First-principles data

DFT-PBEsol run on CsO₂Sc [I-42d, tetragonal] finished: net magnetic moment μ = 0.0 Bohr magnetons per atom
r2SCAN+rVV10 run on AgBiNa₂ [Cmcm, orthorhombic] finished: net magnetic moment μ = 0.0 Bohr magnetons per atom
r2SCAN+rVV10 run on F₁₂Hg₃K₂Sn₂ [C2/m, monoclinic] finished: net magnetic moment μ = 0.0 Bohr magnetons per atom
r2SCAN+rVV10 run on Cd₅Cl₂Te₄ [P4₂/nmc, tetragonal] finished: net magnetic moment μ = 0.0 Bohr magnetons per atom
r2SCAN+rVV10 run on orthorhombic F₂Pb finished: net magnetic moment μ = 0.0 Bohr magnetons per atom
DFT-HSE06 run on CaFeO₃ [P2₁/c, monoclinic] finished: net magnetic moment μ = 0.0 Bohr magnetons per atom
r2SCAN+rVV10 run on Cu₂TiZn [Fm-3m, cubic] finished: net magnetic moment μ = 0.0 Bohr magnetons per atom
DFT-PBEsol run on H₆Na₂PdZn [Fm-3m, cubic] finished: net magnetic moment μ = 0.0 Bohr magnetons per atom